Simulation summary

| Formula | Symmetry | System | Theory | Result |
|---|---|---|---|---|
| intermetallic RhCo(100) surface | No. 59 | 7.8 Å film | SevenNet-0 (machine-learned potential) | surface energy γ 2.09 J m⁻² |
| WMoTe4 (tungsten molybdenum telluride) | No. 31 | - | GGA-PBE | DOS near E_F (about ±0.4 eV) 0.330 states/eV per atom |